Simulation summary

single adsorbed nickel atom on (111)-oriented copper strained 3% in biaxial tension by PBEsol (remark: not checked against measurements) → ΔE_hop, easy direction 0.058 eV